1. ReSm3O7 in Amm2: HSE06 (remark: 4f levels left out) theoretical band-gap energy 1.74 eV
2. InPt2Hf2Sb in I-42d: HSE06 theoretical band-gap energy 1.18 eV
3. PaTmPb2S6 in R3: HSE06 (remark: 4f levels left out) theoretical band-gap energy 2.61 eV
4. NpTl3Br7 in Cm: HSE06 theoretical band-gap energy 1.95 eV